formula & symmetry & method & bulk modulus [GPa] \\
\hline
Mg2Cd3STe4 & R3m & GGA-PBEsol & 41 \\
FeCoB$_2$ & P2$_1$/c, no. 14 & PET-OMat-S (machine-learned potential) & 283 \\
IrGa$_4$Al & I4/mcm, no. 140 & HSE & 110 \\
V3Rh2Pt & P4/mmm & GGA-PBEsol & 262 \\